optB88-vdW//rev-vdW-DF2 predicts that the elementary step Si2H6_ad → 2 SiH3_ad on Ru(0001) with an O precoverage of 5.9 × 10¹⁴ atoms/cm² (cell cross-section 1.02 nm^2) (remark: the same calculation in rev-vdW-DF2 missed its lab check on clean surfaces' barriers; an adsorbate has partly split; it may split as it lands) has an energy barrier for the surface reaction from the adsorbed initial state of 0.55 eV.
optB88-vdW//rev-vdW-DF2 gives the CHCCHCC* fragmentation step giving CHCCH* + C2* on an Mo(110) slab (remark: the same calculation in rev-vdW-DF2 missed its lab check; the barrier may be too low, as DFT didn't follow the whole path) an energy barrier for the surface reaction from the adsorbed initial state of 0.97 eV.